Calculated properties

## WTi5ZrN7 (R3m, no. 160)
GGA-PBEsol results
volume: 9.7 Å³ per atom

## RuRh8 (I4/mmm), +2% biaxial strain in the (001) plane
r²SCAN results
volume: 14.1 Å³ per atom

## Co2SiGe (P21)
PET-OMat-S (machine-learned potential) results
volume: 11.7 Å³ per atom

## Cu2HgSiS2TeSe (P1, no. 1), biaxial ε∥ = -1.5%, (001) plane
PET-OMAD-S (machine-learned potential) results
volume: 21.3 Å³ per atom

## Sr2Ir4CuSb3 (P-4m2)
GGA-PBEsol results
volume: 20.5 Å³ per atom

## VCu3 (P6_3/mmc, no. 194)
SevenNet-0 (machine-learned potential) results
volume: 12.1 Å³ per atom

## Ca2FeO3Br (P4/nmm, no. 129)
r²SCAN+D3(BJ) results
remark: not the ground state
volume: 15.3 Å³ per atom

## SrZrTeO6 (P312, no. 149)
PBE0 results
volume: 14.9 Å³ per atom

## Co4Mn3Fe (Im-3m, no. 229)
GGA-PBEsol results
volume: 11.1 Å³ per atom

## ordered PbSe0.5Te0.5 (P4/mmm, no. 123)
LDA results
volume: 30.5 Å³ per atom

## BiInOS2 (P4/nmm, no. 129)
BEEF-vdW results
volume: 20.8 Å³ per atom

## ZrRhAl5 (P4/mmm, no. 123), biaxial ε∥ = -1.6%, (100) plane
SevenNet-l3i5 (machine-learned potential) results
volume: 17.1 Å³ per atom

## CoC4N2H4I2 (Cmmm, no. 65)
rVV10 results
volume: 13.8 Å³ per atom

## Y3Sb2Te (P-3m1, no. 164)
LDA results
volume: 27.7 Å³ per atom

## HfAuZn4 (P6/mmm, no. 191), -0.8% [0001] uniaxial strain
GGA-PBEsol results
volume: 15.3 Å³ per atom

## Sn2BiSbTe5 (P1, no. 1)
r²SCAN results
volume: 34.8 Å³ per atom